When a C atom (in C2H5; bonded to 2 H and C, and to Si of the surface) of reacted ZnEt2 (split into C2H5Zn (on Ge) and C2H5 (on Si)) on Si$_{0.5}$Ge$_{0.5}$(100)-(2×1) with the dangling bond of every dimer atom saturated by one H (coverage 0.82 per nm²) is calculated with r²SCAN ΔSCF on r²SCAN+rVV10 geometries (remark: not checked against measurements; one random arrangement of the alloy; other products may be lower), the core-level C 1s binding-energy shift (relative to C bonded to 2 H, C and Zn in gaseous ZnEt2) is -0.46 eV, the initial-state part of the C 1s shift (relative to C bonded to 2 H, C and Zn in gaseous ZnEt2) is 1.32 eV and the final-state (screening) part of the C 1s shift (relative to C bonded to 2 H, C and Zn in gaseous ZnEt2) is -1.78 eV. When Pt at the Cu(111)/β-Si$_3$N$_4$(0001) coincidence interface (one solute atom per 0.50 nm², matched at 9:1 surface cells, rotated by 0°, Si3N4 strained by -0.3% and -0.3%) is calculated with GGA-PBEsol (remark: not checked against measurements; an idealized interface, with no sites tried inside the Si3N4), the segregation energy from a substitutional site in bulk Cu (negative if bound) (most stable site) is -0.14 eV.